Computed values

sinoite (Si2N2O), nitrogen antisite on the oxygen site next to an oxygen antisite on the nitrogen site, defect charge of -2
functional: r2SCAN
net Bader charge of one nitrogen atom located 3.4 Å from the centre of the defect: -2.31 e
net Bader charge of one silicon atom located 3.4 Å from the centre of the defect: 3.12 e
net Bader charge of one nitrogen atom located 4.3 Å from the centre of the defect: -2.27 e

hydroxylated monoclinic HfO2(-111), with 2.3 terminal OH and 2.3 bridging OH per nm², N atom (bonded to 2 C and Ta; one of 5 alike) of intact adsorbed Ta(NMe2)5, coverage 0.76 per nm²
functional: r2SCAN on r2SCAN+rVV10 geometries
remark: at best metastable, as a reacted form is lower
Bader charge on N in the ground state: -1.23 e
QTAIM charge of N in the presence of the core hole, including the hole's charge: -1.18 e
change in adsorbate Bader electron population from the ground state to the core-hole state (overestimates electron transfer): 0.12
difference between the highest and lowest initial-state N 1s shifts of like atoms: 0.42 eV

β-Si3N4, hydrogen interstitial next to a hydrogen interstitial, charge 0, atom: N with 3 Si at 1.73 to 1.74 Å, 2.5 Å from the defect
functional: r2SCAN
ground-state Bader charge of N: -2.31 e
change in N Bader charge relative to the perfect crystal: 0.00 e

Ru(0001), with a full layer of H in fcc hollows, N atom (in C11H24HfN3, which has no bond to the surface; bonded to H, 2 C and Hf) of reacted HfCp(NMe2)3 (turned into C11H24HfN3 (with H from the slab, with no bond to the surface)), coverage 0.99 per nm²
functional: r2SCAN on r2SCAN+rVV10 geometries
remark: other products may be lower; the hole is probably overscreened in this small cell; a charge-transfer final state, so the main line may lie higher
QTAIM charge of N in the presence of the core hole, including the hole's charge: -1.24 e
change in adsorbate Bader electron population from the ground state to the core-hole state (overestimates electron transfer): 0.50

AlN, substitutional germanium on the aluminum site next to an aluminum-site vacancy, defect charge of -2
functional: r2SCAN
net Bader charge of one nitrogen atom located 3.7 Å from the centre of the defect: -2.36 e
net Bader charge of one aluminum atom located 3.8 Å from the centre of the defect: 2.41 e
avg. Bader charge (2 Al sites, 4.1 Å from defect center): 2.41 e
avg. Bader charge (2 Al sites, 4.4 Å from defect center): 2.42 e

clean TiN(100), surface N atom (bonded to 5 Ti, and to Hf of the adsorbate; 0.2 Å above the adsorbate-free surface's top heavy atom) beside the adsorbed product of the step Hf(NEtMe)4 → Hf(NEtMe)3* + NEtMe*, coverage 0.86 × 10¹⁴ cm⁻²
functional: r2SCAN on r2SCAN+rVV10 geometries
remark: the product may have lower forms; the hole is probably overscreened in this small cell
QTAIM charge of N in the presence of the core hole, including the hole's charge: -1.54 e

wurtzite GaN in P63mc, F on N's site next to F on N's site, charge 0
functional: r2SCAN
net Bader charge of one nitrogen atom located 2.7 Å from the centre of the defect: -1.59 e
net Bader charge of one nitrogen atom located 3.1 Å from the centre of the defect: -1.62 e
partial charge q from Bader analysis of one Ga atom 3.4 Å away from the defect center, the lower in signed value of 2 types there: 1.05 e
partial charge q from Bader analysis of one Ga atom 3.4 Å away from the defect center, the higher in signed value of 2 types there: 1.28 e
avg. Bader charge (2 N sites, 3.4 Å from defect center): -1.60 e
net Bader charge of one nitrogen atom located 4.0 Å from the centre of the defect: -1.60 e

pristine molybdenum (110) substrate, N atom (bonded to 2 C and Hf) of intact adsorbed Hf(NMe2)4, coverage 0.89 × 10¹⁴ cm⁻²
functional: r2SCAN on r2SCAN+rVV10 geometries
remark: the hole is probably overscreened in this small cell; a charge-transfer final state, so the main line may lie higher
QTAIM charge of N in the presence of the core hole, including the hole's charge: -1.19 e
change in adsorbate Bader electron population from the ground state to the core-hole state (overestimates electron transfer): 0.73